Compound & Symmetry & System & Theory & Remark & Result \\
\hline
chlorine-transfer step Cp2ScCl* + AlH3* → Cp2Sc* + AlH3Cl* on Al3Sc(111) with Al/Sc termination & - & - & harmonic transition-state theory on rev-vdW-DF2 & this method missed its lab check on barriers; a lower path, on which other bonds change too, may exist; only an estimate, as no saddle converged & log10 of the forward rate coefficient in s⁻¹ per surface site at 200 °C, for unit coverages of the reactants 5.2; log10 of the forward rate coefficient in s⁻¹ per surface site at 300 °C, for unit coverages of the reactants 6.4; log10 of the forward rate coefficient in s⁻¹ per surface site at 400 °C, for unit coverages of the reactants 7.3; log10(k_rev/s⁻¹) at 300 °C, per site at unit coverages 9.9 \\
ZrO2(-111) (monoclinic, hydroxylated, terminal OH 2.3/nm², bridging OH 2.3/nm², H2O 2.3/nm²) & - & band of the wag of OH2 bonded to Zr (mixed with the rock of OH2 bonded to Zr; 3 modes per cell), 1.3 nm² supercell & rev-vdW-DF2 & such values missed their lab check in r2SCAN+rVV10 & ω_harm (intensity-weighted mean) 1038 cm⁻¹ \\
added Y atom in a-Ta36Si14N50 & - & optimized from starting points in the largest free-volume pockets, avg. over sites & RPBE on r2SCAN geometries & not checked against measurements; a learned potential made the glass; the glass settled further at some sites & E_sol (ref. bulk Y) -1.72 eV \\
amorphous indium gallium oxide with an atomic In:Ga ratio of 1:1 & - & Ga atom (with a share of the trapped electrons; neighbours O at 1.90, 1.90, 2.02 and 2.18 Å; nearest metal In at 2.65 Å; 1.71 Å from the defect) at an O vacancy holding one H (charge -1; as H on metal; the missing O was bonded to 1 In and 2 Ga; nearest metals In at 1.5 Å, Ga at 1.7 Å, Ga at 2.7 Å, Ga at 3.5 Å and In at 3.7 Å) & r²SCAN & such values missed their lab check; a learned potential made the glass; metals trap two of the electrons, and in HSE06 such forms are almost never as stable as charge +1 & ⁷¹Ga quadrupolar coupling constant C_Q 12.2 MHz; quadrupole asymmetry parameter η 0.40 \\
gas-phase dissociative ionization e⁻ + MgMeCl → MgCl⁺ + CH3 + 2 e⁻ & - & - & r2SCAN-D4//ωB97X-D3(BJ) & not checked against measurements & thermochemical onset at 0 K 10.24 eV \\
H2O(ad) + O(ad) → 2 OH(ad) on NiSi2(111) (Si termination) & - & - & harmonic transition-state theory on optB88-vdW//rev-vdW-DF2 & the same calculation in rev-vdW-DF2 missed its lab check on barriers & log10 of the forward rate coefficient in s⁻¹ per surface site at 200 °C, for unit coverages of the reactants 12.2; log10 of the forward rate coefficient in s⁻¹ per surface site at 300 °C, for unit coverages of the reactants 12.2; log10 of the forward rate coefficient in s⁻¹ per surface site at 400 °C, for unit coverages of the reactants 12.3; log10(k_rev/s⁻¹) at 300 °C, per site at unit coverages -4.6 \\
elementary step CH3CHC(O)CHC* + O* → CH3CC(O)CHC* + OH* on Ru(0001) & - & - & harmonic transition-state theory on rev-vdW-DF2 & this method missed its lab check on barriers & log10 of the forward rate coefficient in s⁻¹ per surface site at 200 °C, for unit coverages of the reactants -4.2; log10 of the forward rate coefficient in s⁻¹ per surface site at 300 °C, for unit coverages of the reactants -1.0; log10 of the forward rate coefficient in s⁻¹ per surface site at 400 °C, for unit coverages of the reactants 1.2; log10(k_rev/s⁻¹) at 300 °C, per site at unit coverages 5.6 \\
zinc-blende Ge0.5Si0.5 & - & Ni substituting for Ge (Ni_Ge) & DD-RSH-CAM & unreliable, as a larger cell changes the relaxation energy greatly; this method missed its lab check on levels & ⟨ħω⟩ (e⁻ capture, initial q = 0) 35 meV \\
alpha-quartz silicon(IV) oxide & - & vacancy-H pair (V_Si–H_i), charge +1, spin 1, about C1 symmetry, nucleus: H with 1 O at 0.96 Å, part of the defect, 2.85 Å from the atom with the most spin & DD-PBE0 on HSE06 geometries & - & isotropic ¹H HFCC a_iso -0.13 MHz; ¹H anisotropic hyperfine constant b (A∥ = a + 2b) 3.85 MHz; site spin magnetisation (Voronoi-cell integration) 0.002 electrons \\
sulfur at the coincidence-lattice interface between Cu(111) and the C-terminated (-1-1-1) face of cubic 3C-SiC & - & one solute per 0.72 nm² of interface, lattice-matched at 13:9 surface cells with a 13.9° twist, mismatch strain of -1.4% and -1.4% taken up by SiC & r²SCAN & not checked against measurements; an idealized interface, with no sites tried inside the SiC & free-surface segregation energy of a solute from a substitutional site in bulk Cu to the Cu fracture surface (negative if bound) -2.21 eV \\
Al2Ga2Ca & I4/mmm, no. 139 & at the r2SCAN equilibrium geometry & PBEsol + Boltzmann transport with a constant mean free path & the same calculation in r2SCAN missed its lab check; the mean Hall coefficient's sign depends on the scattering that is assumed; so anisotropic that a polycrystal's value can lie far from the mean & effective carrier density derived from the magnitude of the averaged Hall coefficient at 295 K 15.6 ×10²² cm⁻³; Hall mobility per nm of mean free path at 295 K 0.235 cm2/V·s \\
S_Ni in the outermost plane of δ-Ni2Si(100) (Ni termination) & - & c > a > b cell setting, S does not stay on the site when relaxed & rev-vdW-DF2 & this method missed its lab check on pure metals; run without spin, though it may be magnetic; metastable, as the impurity lies lower away from the site & seg. energy (ref. like site at depth 4.4 Å, negative favors this site) -3.59 eV \\
substitutional P on Al sites at the Σ3 (112)[1-10] STGB in CsCl-structured RuAl & - & boundary loaded with 1.15 solute atoms per nm² & r2SCAN + Landauer transport & this method missed its lab check on pure metals' clean boundaries; the solute hardly binds there; the solute's site lies off the boundary plane; may not be converged & RA_doped − RA_clean 0.002 fΩ m²; specific resistance 0.657 fΩ m²; electron reflection coefficient R (mean) 47.2 %; Landauer conductance per unit area 0.7185 ×10¹⁵ S/m² \\
elemental tantalum & Im-3m, no. 229 & under (110)[1-11] shear, all other stress components relaxed & r²SCAN & - & deformation energy (1.4% strain in shear) 0.6 meV per atom; deformation energy (3.5% strain in shear) 3.9 meV per atom; deformation energy (7% strain in shear) 16.0 meV per atom; deformation energy (10.5% strain in shear) 34.3 meV per atom; deformation energy (11.4% strain in shear) 39.4 meV per atom \\
InAs (F-43m) with Ge on 1.56% of the In sites (2.8×10²⁰ cm⁻³) & - & periodic array of neutral dopants, at the undoped r2SCAN+rVV10 lattice, no spin-orbit coupling & TASK on r2SCAN geometries & not checked against measurements & change in VBM energy due to doping, with the host atom cores as reference -0.019 eV; unfolded weight at the valence band edge Ev 99 %; Ge character of the VBM 0.1 %; change in CBM energy due to doping, with the host atom cores as reference -0.125 eV; unfolded spectral weight of the conduction band minimum 90 %; Ge character at the bottom of the conduction band 4.0 % \\
CH3N(C)CH2CH2N(CH)CH3 adsorbed on Al/Ni-terminated NiAl(110) & - & - & optB88-vdW//rev-vdW-DF2 & the same calculation in rev-vdW-DF2 missed its lab check & formation energy taking CH4(g), NH3(g) and H2(g) as reference states 7.02 eV \\